Compound	Case	Functional	Remark	Result
clean Si(111)-2×2 with adatoms	band of the symmetric C-H stretch of CH3 bonded to Si (one mode per cell) at the reacting site after the step SiH3CH3(g) → SiH2CH3* + H* (at an adatom and the nearest rest atom (bare Si and bare Si)), 1.5 nm² cell	GGA-PBEsol	not checked against measurements; the product may have lower forms; rough, from few k-points	in-plane IR intensity per cell (x + y) 1.8 km/mol
α-cristobalite SiO2(101) with a single-silanol density of 4.9 nm⁻²	band of the bend of OH bonded to Hf (2 modes per cell) at the reacting site after the step Hf-O-H* + SiH3(NiPr2) → Hf-O-SiH3* + HNiPr2 (earlier: HfCl4 binds at O-H and loses Cl as HCl, then H2O replaces the grafted group's Cl with OH, releasing HCl (three times)), 1.6 nm² cell	GGA-PBEsol	not checked against measurements; the product may have lower forms; less sure, as it couples to atoms that were held	out-of-plane IR intensity per cell 20 km/mol